Calculated properties

formula	system	method	remark	formation energy at the metal gate Fermi level, chemical potentials from N₂ and O₂ molecules [eV]
substitutional N at the O site in an amorphous HfO₂ stack between TiN(001) electrodes	mixed Hf/Ti site (2 Hf, 1 Ti), 2.4 Å from the electrode's outermost plane at interface 1, 8.6×10¹³ cm⁻²	LAK	one site in one model; includes another atom's leaving its site; includes a wider rearrangement of the stack; not checked against measurements	1.85